Simulation summary

compound  symmetry  functional  remark  ΔH_f [eV atom⁻¹]
barium platinate  Cmcm, no. 63  r2SCAN+D3(BJ)-ATM  -  -1.6
ScPdAg  I4mm, no. 107  BEEF-vdW  -  -0.6
In₂C₃N₆  R32, no. 155  HSE06  -  0.1
B₂Cl₃I₃  Pm, no. 6  PET-OMat-S+D3(BJ) (machine-learned potential)  -  -0.8
NaBaHgBi  F4̄3m, no. 216  r²SCAN  -  -0.7
HfTi₂Zn₃  P3̄m1, no. 164  PET-OMat-S (machine-learned potential)  -  -0.2
CsYO₂  P6₃/mmc, no. 194  r²SCAN  -  -2.9
LaAg₄In  F4̄3m, no. 216  LDA  doubtful: it includes the strain energy of another functional's geometry  -0.3
Zr2TiS3H3Cl3  Cm  rVV10  -  -1.4
TiVPd₂Si₄  P4/mmm, no. 123  PET-OMat-S (machine-learned potential)  -  -0.4
Si₂STe₂Se  Cm, no. 8  r2SCAN+rVV10  -  -0.3
MgScPtAg  F4̄3m, no. 216  HSE06  doubtful: it includes the strain energy of another functional's geometry  -0.8